First-principles data

DD-PBE0 on HSE06 geometries gives a scandium atom occupying a lanthanum lattice site in hexagonal lanthanum oxide (space group P3̄m1) (charge -1, spin 1/2, about Cs symmetry, nucleus: La with 7 O at 2.32 to 2.75 Å, 3.98 Å from the atom with the most spin, mean of 2 alike) (remark: the cell is far too small for this state) a Voronoi spin population of the atom of 0.005 electrons.

DD-PBE0 on HSE06 geometries predicts that a defect pair of a tellurium atom occupying a phosphorus lattice site and an interstitial hydrogen atom in zincblende gallium phosphide (charge +1, spin 1/2, about Cs symmetry, nucleus: Ga with 4 P at 2.34 to 2.38 Å and 1 H at 2.56 Å, 3.92 Å from the atom with the most spin, mean of 2 alike) (remark: this charge is never the stable one) has a Voronoi spin population of the atom of 0.033 electrons.

HSE gives a defect pair of a magnesium atom occupying a hafnium lattice site and a silicon atom occupying a hafnium lattice site in ordered Hf₀.₅Zr₀.₅O₂ (space group Pc) (polar orthorhombic phase, Hf and Zr in alternate (001) planes, charge -1, spin 1/2, about C1 symmetry, nucleus: Si with 4 O at 1.60 to 1.69 Å and 1 Zr at 2.94 Å, part of the defect, 3.24 Å from the atom with the most spin) (remark: this charge is never the stable one) a Voronoi spin population of the atom of -0.001 electrons.

PBEsol on HSE06 geometries predicts that a defect pair of a lanthanum atom occupying an aluminum lattice site and a zirconium atom occupying an aluminum lattice site in α-alumina (charge 0, spin 1/2, about C3 symmetry, nucleus: La with 9 O at 2.15 to 2.95 Å, part of the defect, 3.04 Å from the atom with the most spin) has a Voronoi spin population of the atom of 0.133 electrons.